Task: estimate the r²SCAN result for Ni5Ge (space group No. 12) (+2% equibiaxial strain in (100), other strain components zero).
Answer: magnetic moment per atom 0.31 μB/atom

Task: estimate the r²SCAN result for ZnNi5 (space group No. 65) (uniaxial [100] strain of -3%).
Answer: magnetic moment per atom 0.42 μB/atom

Task: estimate the PET-OMat-S (machine-learned potential) result for FeCo2Al3 (space group No. 139).
Answer: bulk modulus 175 GPa

Q: What does PET-MAD-S 1.6 (machine-learned potential) give for In2CoNiSn2 (space group No. 160) (-0.8% biaxial strain parallel to (11-20))?
A: The average volume per atom is 19.1 Å³/atom.